rutile ZnF2 [P42/mnm] by DFT-PBE => volumetric mass density 4.69 g/cm^3, energy above the lowest-energy combination of other phases -2293 meV per atom, cohesive energy E<sub>c</sub> 3.44 eV/atom; vs experiment: density 4.84 g/cm³ (tetragonal), cohesive energy 244.8 kcal/mol (298 K, atomization enthalpy)
WTc<sub>4</sub>N<sub>3</sub> [P-6m2] by DFT (r2SCAN) => volumetric mass density 11.71 g/cm^3, energy above the lowest-energy combination of other phases 72 meV per atom, cohesive energy E<sub>c</sub> 6.17 eV/atom, density of states at the Fermi energy 0.52 per eV per atom
Pd<sub>2</sub>AgGa [I4/mmm] by DFT (r2SCAN) => volumetric mass density 10.68 g/cm^3, energy above the lowest-energy combination of other phases 88 meV per atom, cohesive energy E<sub>c</sub> 3.87 eV/atom, density of states at the Fermi energy 0.23 per eV per atom
TlYTe<sub>2</sub> [P6<sub>3</sub>/mmc] by r²SCAN+rVV10 => volumetric mass density 6.63 g/cm^3, energy above the lowest-energy combination of other phases 7 meV per atom, cohesive energy E<sub>c</sub> 4.15 eV/atom; vs experiment: TlYTe2 (α-NaFeO2 type, R-3m): density 6.49 g/cm³ (X-ray density)
HfNi<sub>4</sub>Cu [F-43m] by DFT (r2SCAN) => volumetric mass density 10.82 g/cm^3, energy above the lowest-energy combination of other phases -14 meV per atom, cohesive energy E<sub>c</sub> 5.16 eV/atom, density of states at the Fermi energy 0.59 per eV per atom
libethenite basic copper phosphate by DFT (r2SCAN) => volumetric mass density 3.97 g/cm^3, energy above the lowest-energy combination of other phases 4 meV per atom, cohesive energy E<sub>c</sub> 4.55 eV/atom; vs experiment: density 3.97 g/cm³ (libethenite, specific gravity of natural mineral)
lithium superoxide [R-3m] by DFT (r2SCAN) => volumetric mass density 2.40 g/cm^3, energy above the lowest-energy combination of other phases 41 meV per atom, cohesive energy E<sub>c</sub> 3.41 eV/atom, density of states at the Fermi energy 0.27 per eV per atom
KMn4AsSe3 [Amm2] by r²SCAN+rVV10 => volumetric mass density 4.01 g/cm^3, cohesive energy E<sub>c</sub> 3.75 eV/atom
TaMo<sub>4</sub>Sb<sub>2</sub> [I4/mmm], without spin polarization by DFT (r2SCAN) => volumetric mass density 9.94 g/cm^3, cohesive energy E<sub>c</sub> 5.11 eV/atom, density of states at the Fermi energy 0.567 per eV per atom
K<sub>2</sub>SnAs<sub>2</sub> [Ibam] by DFT (r2SCAN) => volumetric mass density 3.39 g/cm^3, energy above the lowest-energy combination of other phases 4 meV per atom, cohesive energy E<sub>c</sub> 2.68 eV/atom
Mg<sub>2</sub>ScTaO<sub>6</sub> [R3] by DFT (r2SCAN) => volumetric mass density 5.58 g/cm^3, cohesive energy E<sub>c</sub> 6.52 eV/atom
PCl4 [P21] by r²SCAN+D4 => volumetric mass density 2.09 g/cm^3
Sr2La2NiAlO8 [Cmmm] by r²SCAN+U => volumetric mass density 6.15 g/cm^3
LaLiSiS₄ [Ama2, No. 40] by DFT-PBE => volumetric mass density 3.23 g/cm^3, energy above the lowest-energy combination of other phases -24 meV per atom, cohesive energy E<sub>c</sub> 4.67 eV/atom
Cs<sub>2</sub>ZrMo(CN)<sub>6</sub> [Fm-3m] by DFT (r2SCAN) => volumetric mass density 3.16 g/cm^3, cohesive energy E<sub>c</sub> 5.86 eV/atom
Ba3MoB2O9 [P1] by DFT-PBE => volumetric mass density 4.36 g/cm^3, energy above the lowest-energy combination of other phases 59 meV per atom, cohesive energy E<sub>c</sub> 6.14 eV/atom